{"formula": "wurtzite AlN", "case": "Pt_Al, BTE-RTA, T = 300 K, off-centre Pt with q = -3, n_def = 1 × 10^20 cm^-3, phonon–electron scattering omitted", "xc": "PBEsol (partly with r2SCAN force constants) + T-matrix and Boltzmann transport", "remark": "the same calculation in r2SCAN missed its lab check on dopants that give free carriers; the defect's scattering is probably a little low", "50% accumulation frequency of the lattice thermal conductivity [THz]": 6.4, "phonon mean-free-path threshold below which 50% of heat conduction occurs [nm]": 33}